First-principles data

Formula & Functional & Ga-C distance to the leaving ligand in the reactant [Å] & Total Wiberg-Mayer bond order to the leaving ligand & Relaxed force constant of the bond that breaks [N/m] & Bader charge on the leaving ligand in the reactant [e] & Electronic dissociation energy to unrelaxed fragments [kJ/mol] \\
\hline
the gas-phase reaction GaCl3(CO) → GaCl3 + CO & PBE0-D3(BJ) & 2.312 & 0.40 & 30 & 0.06 & 47 \\
gas-phase reaction GaMe2(SiH3) → GaMe(SiH3) + Me & PBE0-D3(BJ) & 1.965 & 0.90 & 225 & -0.42 & 348 \\
gas-phase reaction Ga(CF3)Cl2 → GaCl2 + CF3 & PBE0-D3(BJ) & 2.012 & 0.75 & 211 & -0.42 & 283 \\
the gas-phase reaction GaMe2(iBu) → GaMe2 + iBu & PBE0-D3(BJ) & 1.972 & 0.85 & 219 & -0.42 & 340 \\